DFT results

compound & system & method & remark & potential energy (relative to the slab at rest and the projectile far away) [eV] \\
\hline
W(100) without adsorbates & one impact of a neutral 25 eV He atom, incident along the normal, on a line that passes 1.18 Å from W at the top and 1.79 Å from W at the top, slab at 0 K, at the moment of the greatest force on the projectile & PBEsol on r2SCAN geometries & not checked against measurements; one trajectory, not a mean & 19.61 \\
pristine Si0.5Ge0.5(100) in the p(2×2) asymmetric-dimer configuration & one impact of a neutral 50 eV Ar atom, incident along the normal, on a line that passes 0.80 Å from Ge at the top and 1.81 Å from Ge 1.5 Å below the top, slab at 0 K, at the moment of the greatest force on the projectile & r²SCAN & not checked against measurements; one trajectory, not a mean & 21.71 \\
a-Al2O3 with F (reconstructed) & one impact of a neutral 25 eV Ar atom, incident along the normal, on a line that passes 0.41 Å from Al 1.6 Å below the top and 1.94 Å from O 0.8 Å below the top, slab at 0 K, at the moment of the greatest force on the projectile & r²SCAN & not checked against measurements; one trajectory, not a mean; a learned potential made the glass & 13.69 \\
Mo(110) without adsorbates & one impact of a neutral 25 eV Ar atom, incident along the normal, aimed at a point 0.1 Å from the highest Mo atom, on a line that passes 0.10 Å from Mo at the top and 1.47 Å from Mo 2.1 Å below the top, slab at 0 K, at the moment of the greatest force on the projectile & r2SCAN+rVV10 on r2SCAN geometries & not checked against measurements; one trajectory, not a mean & 18.57 \\